crystal & symmetry & system & functional & remark & substitution energy [eV] \\
\hline
Cd2ZnSeTe2 & Cm & As substituting for Se, 1 in 6 & PBEsol & - & 1.72 \\
monoclinic MgNi$_{6}$Ti$_{5}$ & No. 12 & Nb at the Ti position (site 2 of 3), 1 in 10 & r2SCAN+rVV10 & - & 0.66 \\
GdV2O4 & I41/amd & Ta substituting for Gd, 1 in 4 & PBEsol & not the ground state & 4.53 \\
tetragonal Co$_{2}$RhTi & No. 123 & Au at the Rh position, 1 in 8 & PBEsol & - & 0.45 \\
orthorhombic Si$_{3}$Ta$_{5}$ & No. 69 & Cd at the Ta position (4-fold site), 1 in 20 & PET-OMat-S (machine-learned potential) & - & 3.09 \\
CsBiN & C2/m & As substituting for N, 1 in 8 & PET-OMAD-S (machine-learned potential) & - & 1.52 \\
monoclinic Ca$_{2}$GeS$_{4}$ & No. 4 & As at the S position (site 3 of 4), 1 in 16 & r2SCAN+D3(BJ) & - & 2.53 \\
hexagonal CaO$_{11}$Ta$_{4}$ & No. 182 & vanadium at the Ta position (site 2 of 2), 1 in 8 & HSE06 & - & 2.86 \\
triclinic In$_{2}$S$_{2}$Se$_{2}$Zn & No. 1 & P at the S position (site 2 of 2), 1 in 10 & HSE06 & doubtful: it includes the strain energy of another functional's geometry & 2.08 \\
tetragonal Ga$_{2}$MgPd$_{4}$Sc & No. 123 & Cu at the Pd position, 1 in 16 & r²SCAN & - & 1.09 \\
BaSbAs2 & C2/m & Bi substituting for Sb, 1 in 8 & r²SCAN & - & 0.27 \\
cubic Bi$_{3}$Zr$_{4}$ & No. 220 & Sb at the Bi position, 1 in 12 & r²SCAN & - & -0.87 \\
tetragonal Pt$_{3}$V$_{2}$ & No. 139 & Pd at the Pt position (next to 8 Pt and 4 V), 1 in 15 & PBEsol & - & 0.37 \\
monoclinic TaTe$_{4}$ & No. 15 & Lu at the Ta position, 1 in 6 & PBEsol & doubtful & -1.84 \\
monoclinic Bi$_{3}$SbSe$_{3}$Te$_{3}$ & No. 8 & Sn at the Bi position (site 1 of 3), 1 in 12 & SCAN & doubtful: it includes the strain energy of another functional's geometry & 0.26 \\
C15 Cr$_{2}$Nb & - & Cu at the Nb position, 1 in 8 & HSE06 & - & 1.14 \\